r2SCAN gives a (110)-oriented film of cesium rubidium scandium fluoride Cs2RbScF6 (~13 Å thick, indexed on the ordered crystal's axes, outermost F replaced by Cl) a calculated E_gap of 4.1 eV.
r2SCAN predicts that the (001) surface plane of ordered Ta0.2Nb0.8 (I4/m, No. 87) (t_film = 6.5 Å) has a WF of 3.6 eV.
PET-MAD-S 1.6 (machine-learned potential) gives Ti substituting for Zr in Tl2ZrS3 (P21/m) (1 in 4) (remark: doubtful: it includes the strain energy of another functional's geometry) an energy of substitution of 1.1 eV.
HSE06 predicts that ordered CdS0.4Se0.4Te0.2 (Cm, No. 8) has a calculated largest gap near EF of 1.217 eV and a calculated occupied-unoccupied gap of 1.217 eV.
LDA gives the (100) surface plane of Hf2Ir intermetallic (I4/mmm, No. 139) (t_film = 8.1 Å) a N(E) within ~0.2 eV of EF of 1.115 states/eV per atom.
HSE12s predicts that the (10-10) surface plane of Au2Ag7 intermetallic (P-62m, No. 189) (t_film = 6.9 Å) has a calculated E_gap of 0.0 eV.
PBEsol gives the lanthanum scandium aluminum oxide La3ScAl4O12 (Im-3m, No. 229) a mean atomic volume of 10 Å³ per atom.
r2SCAN+SOC gives the (101) surface plane of lanthanum tantalum nitride La3Ta2N6 (I4/mmm, No. 139) (t_film = 7.9 Å) an ionization potential of 2.4 eV.
r2SCAN predicts that V4Cr3Mo2 intermetallic (Cm, No. 8) has a mean atomic volume of 13 Å³ per atom.
HSE06 predicts that substitutional Mo in fcc Rh (1/27 substitution) (remark: doubtful: it includes the strain energy of another functional's geometry) has an energy of substitution of -1.6 eV.
r2SCAN+D3(BJ) gives Lu2Ge2O7 (C2/m, No. 12) (remark: doubtful) a mh* (harmonic average over directions) of 2.713 m_0.
LDA predicts that Ca at the Mo position in 2H-MoTe2 (P63/mmc, No. 194) (1/8 substitution) has a total spin magnetic moment of the cell of 0.000 μB and a max. atomic spin moment ms of 0.000 μB.